Simulation summary

1. PdIr2ScB (P4/mmm): r2SCAN average Bader volume of Sc 10.1 Å³, average Bader volume of Ir 19.4 Å³, average Bader volume of Pd 16.3 Å³, average Bader volume of B 5.7 Å³
2. Ag3Y (I4/mmm): r2SCAN average Bader volume of Y 15.2 Å³, average Bader volume of Ag 21.8 Å³
3. InCu4Pd15 (P4/mmm): r2SCAN average Bader volume of Pd 15.4 Å³, average Bader volume of Cu 11.2 Å³, average Bader volume of In 14.2 Å³
4. Ca2IrInC (P4/mmm): r2SCAN average Bader volume of Ca 13.4 Å³, average Bader volume of Ir 28.5 Å³, average Bader volume of In 33.6 Å³, average Bader volume of C 13.3 Å³